- Ba₂Pd₄PNSb₂ (P4mm, no. 99): PET-OMat-S (machine-learned potential) (remark: doubtful: it relaxed to a cell whose proportions differ from the given one's by over 8%) energy of mixing from BaPd2PSb and BaPd2NSb in the P4mm structure 23.21 meV/atom